r2SCAN+rVV10 run on a 6-atom Al cluster on bare Si(100), with buckled dimers (p(2×2)), lowest flat-lying form (remark: the flat form isn't level) finished: minimum Al-Al interatomic distance in the cluster = 2.76 Å, distance to the nearest surface Si atom = 2.50 Å, ms of the cluster (Hirshfeld, net) = 0.0 Bohr magnetons, E_adh (vs. isolated cluster at its as-adsorbed geometry, positive if bound) = 13.72 eV
HSE06 + Boltzmann transport with a constant relaxation time run on LaNi2Si in R-3m, rhombohedral, r2SCAN lattice parameters and atomic positions (remark: the same calculation in r2SCAN missed its lab check on Hall coefficients for a constant mean free path; so anisotropic that a polycrystal's value can lie far from the mean) finished: ordinary Hall effect (OHE) coefficient in a weak a-axis magnetic field at 295 K (negative for electrons) = 1.82 ×10⁻¹⁰ m³/C, weak-field ordinary Hall constant at 295 K for a c-axis field (positive if hole-like) = 3.14 ×10⁻¹⁰ m³/C, directional mean of the ordinary Hall coefficient for ωcτ ≪ 1 at 295 K (RH < 0 for electrons) = 2.26 ×10⁻¹⁰ m³/C